compound  theory  calculated energy gap of Mo0.5W0.5Se2 [eV]  calculated energy gap of PtSeS [eV]
PtSeS/Mo0.5W0.5Se2 bilayer  HSE06 with r2SCAN's spin-orbit shift  1.76  2.11